First-principles data

compound & space group & case & method & result \\
\hline
tetragonal Ti2ZnAl & P4/mmm, #123 & neutral vacancy on the Ti sublattice (V_Ti), supercell size: 32 atoms, reference: pure elements & DFT (PBEsol) & ΔE_f 2.05 eV \\
tetragonal ZrNi2Si2 & I4/mmm, #139 & In-on-Si substitution (In_Si), sublattice concentration 1/10 & optPBE-vdW & average DOS within approximately ±0.4 eV of the Fermi level 0.640 states/eV per atom \\